Computed values

We ran r2SCAN+rVV10 on the reaction Si-C + CH3OH → Si-OCH3 + H-C of one molecule with one Si-C bond in a-SiC:H (42 at.% H, Si40C44H60) (at one 1.91 Å bond picked for a low transition state, with the attacked Si bonded to 1 H and 3 C, and the leaving C to 1 H and 3 Si at angles of 101°, 103° and 131° to the bond, before the molecule comes) (remark: the glass is a bond-switching model) and found that its attacked-Si Bader charge is 2.72 e and its leaving C Bader charge is -2.05 e.